Compound & System & Theory & Remark & Average ion-clamped dielectric constant ε_∞ \\
\hline
Sr-doped tetragonal (P42/nmc) ZrO2 with Sr on 6.25% of cation sites and compensating vacancies on 3.12% of O sites & Zr30Sr2O62 SQS supercell, one configuration, matched to the polar phase's (001) plane at -2% biaxial strain, own lowest-energy orientation & r2SCAN+rVV10 & not checked against measurements & 4.99 \\
HfO2:(Gd,Ta) in the polar Pca2₁ phase, on 12.5% and 12.5% of cation sites respectively & zero stress, one Hf24Gd4Ta4O64 special quasirandom structure (SQS) & HSE06 & not checked against measurements & 4.47 \\
Nd-doped m-ZrO2 (P21/c), 18.8 cat% Nd, with 4.69% compensating O vacancies & zero stress, one Zr26Nd6O61 special quasirandom structure (SQS) & r2SCAN & not checked against measurements & 4.66 \\
Ta,N-codoped polar orthorhombic HfO2 (Pca2₁) with Ta on 6.25% of cation sites and N on 3.12% of anion sites & zero stress, one Hf30Ta2O62N2 special quasirandom structure (SQS) & LDA & not checked against measurements & 5.35 \\
tetragonal P42/nmc HfO2 containing 50 substitutional Zr atoms per 100 cation sites (dopants successively filling adjacent cation sheets normal to the polar phase's [100] direction) & Hf16Zr16O64 cell at its equilibrium lattice parameters & r2SCAN+rVV10 & not checked against measurements & 4.94 \\
polar orthorhombic (Pca21) Hf0.5Zr0.5O2 with La on 3.12% of the cation sites, Al on 3.12% of the cation sites and compensating vacancies on 1.56% of the O sites & stress-free, one quasi-random Hf15Zr15LaAlO63 cell & r2SCAN+rVV10 & not checked against measurements & 4.86 \\
monoclinic (P21/c) HfO2 with Sn on 25% of the cation sites & stress-free, one quasi-random Hf24Sn8O64 cell & r2SCAN & not checked against measurements & 4.48 \\
tetragonal P42/nmc HfO2 with La and Ta substituting 6.25% and 6.25% of the cations, respectively & Hf28La2Ta2O64 SQS supercell, one configuration, matched to the polar phase's (001) plane at -2% biaxial strain, own lowest-energy orientation & PBEsol & not checked against measurements; the tetragonal cell is distorted, and is tetragonal only on average & 5.12 \\
polar orthorhombic (Pca21) ZrO2 with Se on 1.56% of the anion sites & Zr32O63Se cell at its equilibrium lattice parameters & r2SCAN+rVV10 & not checked against measurements & 5.21 \\
tetragonal (P42/nmc) ZrO2 with Sc on 6.25% of the cation sites, compensating vacancies on 1.56% of the O sites and uncompensated vacancies on 3.12% of the O sites & stress-free, one quasi-random Zr30Sc2O61 cell & PBEsol & not checked against measurements & 6.06 \\
monoclinic (P21/c) ZrO2 with Al on 6.25% of the cation sites and compensating vacancies on 1.56% of the O sites & stress-free, one quasi-random Zr30Al2O63 cell & LDA & not checked against measurements & 5.16 \\
tetragonal P42/nmc Hf0.5Zr0.5O2 with Gd and Ta substituting 6.25% and 6.25% of the cations, respectively & zero stress, one Hf14Zr14Gd2Ta2O64 special quasirandom structure (SQS) & r2SCAN+rVV10 & not checked against measurements & 4.93 \\
O-deficient t-Hf0.5Zr0.5O2 (P42/nmc) with 3.12% of O sites vacant and uncompensated & zero stress, one Hf16Zr16O62 special quasirandom structure (SQS) & r2SCAN & not checked against measurements & 5.33 \\
polar orthorhombic HfO2 (space group 29) with cation-site Sm at 6.25% and compensating O vacancies on 1.56% of the O sublattice & zero stress, one Hf30Sm2O63 special quasirandom structure (SQS) & HSE06 & not checked against measurements & 4.38 \\
Sc,F-codoped polar orthorhombic HfO2 (Pca2₁) with Sc on 3.12% of cation sites and F on 1.56% of anion sites & zero stress, one Hf31ScO63F special quasirandom structure (SQS) & LDA & not checked against measurements & 5.12 \\
tetragonal HfO2 in P42/nmc with Zr on 25% of cation sites, dopants filling adjacent cation planes in sequence, normal to c of the polar phase & Hf24Zr8O64 cell at its equilibrium lattice parameters & r2SCAN & not checked against measurements & 4.82 \\